DFT results

We ran r²SCAN on orthorhombic AlPd₂Mg₂ (Immm) and found that its hyperbolic bandwidth is 0.00 eV and its average interband ε₂ between 800 and 2500 nm is 24. When tetragonal ZnAuPtNb (P4mm) is calculated with r²SCAN, the hyperbolic bandwidth is 0.00 eV and the average interband ε₂ between 800 and 2500 nm is 38. When tetragonal Pd₂MgTb₂ (P4/mbm) is calculated with r²SCAN, the hyperbolic bandwidth is 0.00 eV and the average interband ε₂ between 800 and 2500 nm is 41. When Sc6Pt5Ga (P2/m) is calculated with r²SCAN, the hyperbolic bandwidth is 0.00 eV and the average interband ε₂ between 800 and 2500 nm is 30. We ran r²SCAN on orthorhombic CoNb₅ (Cmmm) and found that its hyperbolic bandwidth is 0.00 eV and its average interband ε₂ between 800 and 2500 nm is 55. When tetragonal Pt₂SrGe₂ (I4/mmm) is calculated with r²SCAN, the hyperbolic bandwidth is 0.00 eV and the average interband ε₂ between 800 and 2500 nm is 30. We ran r²SCAN on orthorhombic NbZr₆Hf (Amm2) and found that its hyperbolic bandwidth is 0.00 eV and its average interband ε₂ between 800 and 2500 nm is 59. When orthorhombic Cu₅PtMg₆ (Cmmm) is calculated with r²SCAN, the hyperbolic bandwidth is 0.00 eV and the average interband ε₂ between 800 and 2500 nm is 28.